Calculated properties

When Pb3SnSeSTe2 (Pm) (Pm order with 20% unlike pairs) is calculated with SevenNet-0 (machine-learned potential), the energy relative to the Pm order with 40% unlike pairs is -1.976 meV/atom.
When trigonal AuAgCe₂Ge₂ (P3m1) is calculated with PBEsol+SOC, the net moment is 0.31 μB/atom.
When Pd2Si (P-62m) (-1.5% uniaxial strain along [11-20]) is calculated with r2SCAN meta-GGA, the mean transverse strain is 0.688 %.
We ran TASK on AlSiO3 (P-31m) and found that its mean electron mass is 1.28 m_e.